CaGa4O7 (space group C2/c); DFT-HSE06; calculated band gap 4.52 eV